lithium niobite (LiNbO2) / r2SCAN / computed lowest direct band-gap energy E_dir: 1.835 eV
rhombohedral strontium nitride bromide [R3m] / GW (G₀W₀@r2SCAN) / computed lowest direct band-gap energy E_dir: 3.086 eV